formula, space group, theory, Mn NQCC (absolute value) [MHz], highest NQR transition frequency for Mn [MHz]
Cs₂MnF₅, "P4/mmm, #123", r²SCAN+U, 43.8, 13.1